Compound & Space group & Theory & Result \\
\hline
tetragonal Zr2Ir2Sn & P4/mbm & DFT (r2SCAN) & electron occupation of the 5p subshell per tin atom 2.8; tin 5p band centre (filled states only, Fermi level at zero) -3.37 eV \\
monoclinic Y4TeSe5 & C2/m & r2SCAN+rVV10 & electron occupation of the 4d subshell per yttrium atom 1.8; electron occupation of the 5s subshell per tellurium atom 1.6; occupied Te 5s band centre relative to the VBM -11.12 eV; electron occupation of the 5p subshell per tellurium atom 4.6; occupied Te 5p band centre relative to the VBM -2.78 eV; electron occupation of the 4p subshell per selenium atom 4.7 \\
rhombohedral LaInO3 & R-3c & DFT (r2SCAN) & electron occupation of the 5d subshell per lanthanum atom 1.2; occupied La 5d band centre relative to the VBM -2.14 eV; electron occupation of the 4f subshell per lanthanum atom 0.2; occupied La 4f band centre relative to the VBM -1.45 eV; electron occupation of the 5s subshell per indium atom 0.5; occupied In 5s band centre relative to the VBM -4.84 eV \\
orthorhombic AuScSnS3 & Cmcm & DFT (r2SCAN) & electron occupation of the 5d subshell per gold atom 9.5; occupied Au 5d band centre relative to the VBM -4.27 eV; electron occupation of the 3d subshell per scandium atom 1.6; electron occupation of the 5s subshell per tin atom 1.8; occupied Sn 5s band centre relative to the VBM -6.06 eV; electron occupation of the 5p subshell per tin atom 1.8 \\
orthorhombic BiSnTe2 & Cmcm & r2SCAN+rVV10 & electron occupation of the 6s subshell per bismuth atom 1.9; bismuth 6s band centre (filled states only, Fermi level at zero) -11.21 eV; electron occupation of the 6p subshell per bismuth atom 2.8; bismuth 6p band centre (filled states only, Fermi level at zero) -3.28 eV; electron occupation of the 5s subshell per tin atom 1.9; tin 5s band centre (filled states only, Fermi level at zero) -6.43 eV \\
cubic CaAgAuIn & F-43m & DFT (r2SCAN) & electron occupation of the 5p subshell per indium atom 2.8; indium 5p band centre (filled states only, Fermi level at zero) -2.58 eV \\
rhombohedral Mg2CoCr3S8 & R-3m & DFT (r2SCAN) & electron occupation of the 3d subshell per cobalt atom 7.6; occupied Co 3d band centre relative to the VBM -1.31 eV; electron occupation of the 3d subshell per chromium atom 4.7; occupied Cr 3d band centre relative to the VBM -1.84 eV; electron occupation of the 3p subshell per sulfur atom 4.9; occupied S 3p band centre relative to the VBM -2.74 eV \\
monoclinic FeAgSb6 & C2/m & r2SCAN+rVV10 & electron occupation of the 3d subshell per iron atom 7.1; iron 3d band centre (filled states only, Fermi level at zero) -1.72 eV; electron occupation of the 4d subshell per silver atom 9.7; silver 4d band centre (filled states only, Fermi level at zero) -5.78 eV; electron occupation of the 5s subshell per antimony atom 1.7; antimony 5s band centre (filled states only, Fermi level at zero) -9.50 eV \\
V2FeGe & Ama2 & DFT (r2SCAN) & electron occupation of the 4p subshell per germanium atom 3.3; germanium 4p band centre (filled states only, Fermi level at zero) -4.18 eV \\
triclinic C13H18ClNO & P-1 & r2SCAN+rVV10 & electron occupation of the 2p subshell per nitrogen atom 3.3; occupied N 2p band centre relative to the VBM -4.83 eV; electron occupation of the 3p subshell per chlorine atom 4.9; occupied Cl 3p band centre relative to the VBM -2.68 eV \\
monoclinic Hf2TaC2 & C2/c & DFT (r2SCAN) & electron occupation of the 5d subshell per hafnium atom 2.9; hafnium 5d band centre (filled states only, Fermi level at zero) -2.99 eV; electron occupation of the 5d subshell per tantalum atom 3.7; tantalum 5d band centre (filled states only, Fermi level at zero) -3.35 eV; electron occupation of the 2p subshell per carbon atom 3.3; carbon 2p band centre (filled states only, Fermi level at zero) -3.95 eV \\
orthorhombic Ag(NH3)2F·2NH3 & Pnna & r2SCAN+rVV10 & electron occupation of the 4d subshell per silver atom 9.7; occupied Ag 4d band centre relative to the VBM -2.53 eV; electron occupation of the 2p subshell per nitrogen atom 4.4; occupied N 2p band centre relative to the VBM -5.15 eV; electron occupation of the 1s subshell per hydrogen atom 0.5; occupied H 1s band centre relative to the VBM -6.81 eV \\